Calculated properties

| Compound | Symmetry | Case | observed | Functional | Remark | Result |
|---|---|---|---|---|---|---|
| NbSr2N3 | C2/c | - | - | TASK | - | calculated largest gap near E_F 3.273 eV; calculated energy gap between occupied and unoccupied states 3.273 eV |
| Zn7Rh | Fm-3m | neutral carbon interstitial (C_i), supercell size: 32 atoms, chemical potential limit: Zn-rich | - | optB86b-vdW | doubtful: it includes the strain energy of another functional's geometry | formation energy E_f 3.04 eV |
| SnPd12Sc3 | P4/mmm | neutral vacancy on the palladium sublattice (V_Pd) (site 2 of 5), 32-atom supercell, referenced to the pure elements | - | rMS-RPBEl | doubtful: it includes the strain energy of another functional's geometry | formation energy E_f 1.22 eV |
| Ag2Rb2SeTe | P-6m2 | neutral rubidium interstitial (Rb_i), 24-atom supercell | - | r2SCAN | - | largest host-atom relaxation distance 0.777 angstrom |
| Zn2RhY3 | P4/mmm | neutral antisite zinc on the yttrium sublattice (Zn_Y) (14-fold site), 24-atom supercell, referenced to the pure elements | - | MACE-MPA-0 (machine-learned potential) | - | formation energy E_f 0.95 eV |
| Rh11CdTa4 | Ama2 | distant pair | - | PET-OMat-S (machine-learned potential) | - | pair interaction energy E_int (negative values indicate attraction) 0.061 eV |
| Al2CuNi2Ti | Amm2 | (010) surface plane, 4.2 Å slab | - | HISS | - | vacuum work function 4.74 eV |
| Zr2HfO | Pnna | neutral zirconium interstitial (Zr_i), 32-atom supercell | - | r2SCAN+D3(BJ) | - | electronic density of states near the Fermi level (within about 0.4 eV) 0.552 states/eV per atom |
| ZrSeTe | P63mc | sheet, 1 layer | - | rVV10 | - | vacuum work function 4.98 eV |
| Rh4NiIn5 | P4/mmm | Al substituting for In (site 1 of 3), 1 in 20 | - | PBEsol | - | substitutional energy -0.94 eV |
| Ni3Cu2Ge2 | R-3m | - | - | HSE06 | - | electronic density of states near the Fermi level (within about 0.2 eV) 0.314 states/eV per atom |
| Ga4Zn7Ag | P-3m1 | lithium atom occupying a silver lattice site (Li_Ag), substitution level 1/4 | - | r2SCAN+SOC | - | electronic density of states near the Fermi level (within about 0.4 eV) 0.261 states/eV per atom |
| TiRhP | P31m | - | - | optB88-vdW | - | electronic density of states near the Fermi level (within about 0.4 eV) 0.695 states/eV per atom |
| PdLi2Br6 | P-31m | neutral antisite bromine on the lithium sublattice (Br_Li), 27-atom supercell, referenced to the pure elements | - | PBEsol | doubtful: it includes the strain energy of another functional's geometry | formation energy E_f 4.70 eV |
| Nb13Pd3 | Amm2 | Mo substituting for Nb (site 5 of 7), 1 in 26 | - | PET-OMAD-S (machine-learned potential) | - | substitutional energy 0.15 eV |
| IrTiSi | Pnma | gold atom occupying an iridium lattice site (Au_Ir), substitution level 1/8 | - | HSE06 | - | electronic density of states near the Fermi level (within about 0.4 eV) 0.432 states/eV per atom |
| β′-MoO3 | - | iridium atom occupying a molybdenum lattice site (Ir_Mo) (site 1 of 2), substitution level 1/8 | - | LDA | doubtful: the moment doesn't fit the electron count, so bands are partly filled on this k-mesh | cell spin magnetic moment 2.555 μB; largest local spin magnetic moment μ_spin 0.981 μB |
| Al2Ti | I4_1/amd | vanadium atom occupying a titanium lattice site, substitution level 1/8 | - | MS1 | - | electronic density of states near the Fermi level (within about 0.4 eV) 0.458 states/eV per atom |
| La3NiCu3 | C2/m | - | - | PBEsol | - | bulk modulus K 60 GPa |
| Ti5O9 | P-1 | Ca substituting for Ti (site 5 of 6), 1 in 10 | - | r2SCAN | - | lattice parameter a 5.638 angstrom; cell parameter along the b axis 7.113 angstrom; c 8.610 angstrom; mean distance between the dopant and its 6 nearest neighbours 2.248 angstrom; ΔV/V (per-atom volumes) 3.526 % |
| KBiS2 | P-3m1 | neutral Bi-on-S antisite, 36-atom cell | - | WC | - | largest local spin magnetic moment μ_spin 0.465 μB |
| CsMo3Te3 | - | (10-10) film, about 9 Å thick, with Na for the outermost Cs | - | LDA | doubtful | vacuum work function 3.96 eV |
| Co3Sn4 | R-3m | - | - | LDA | - | electronic density of states near the Fermi level (within about 0.4 eV) 0.969 states/eV per atom |
| In5Al2NP6 | Cm | Cd substituting for In (site 1 of 5), 20% Cd | - | r2SCAN | - | lattice parameter a 17.55 angstrom; cell parameter along the b axis 3.950 angstrom; c 9.854 angstrom; mean distance between the dopant and its 4 nearest neighbours 2.455 angstrom; ΔV/V (per-atom volumes) 0.343 % |
| SnRh2Cr | I4/mmm | - | a = 4.093, c = 7.291 Å (tetragonally distorted Heusler) | r2SCAN | - | lattice parameter a 4.111 angstrom; c 7.166 angstrom |
| SnGaTe | R-3m | - | - | r2SCAN+rVV10 | - | electronic density of states near the Fermi level (within about 0.2 eV) 0.070 states/eV per atom |
| Mg4IrPtSn2 | P-6m2 | Ni substituting for Ir, 1 in 4 | - | r2SCAN | doubtful | substitutional energy 1.13 eV |
| SnTi4C2Se | P-6m2 | neutral antisite selenium on the titanium sublattice (Se_Ti) (site 1 of 2), 32-atom supercell | - | vdW-DF2 | - | electronic density of states near the Fermi level (within about 0.4 eV) 0.489 states/eV per atom |
| Si3C2Ge | Pmn21 | - | - | HSE06 | - | electronic density of states near the Fermi level (within about 0.4 eV) 0.092 states/eV per atom |
| AuCoHf2 | P2_1/m | - | - | BEEF-vdW | - | electronic density of states near the Fermi level (within about 0.4 eV) 0.629 states/eV per atom |
| LaLi3As2 | - | (10-10) surface slab, about 11 Å thick, with silver in place of the outermost lithium | - | MS-PBEl | - | ionization potential 4.75 eV |
| Ag3AsS4 | I-42m | (100) surface plane, 11.3 Å slab | - | HSE06 | - | surface energy per unit area 0.28 J/m2 |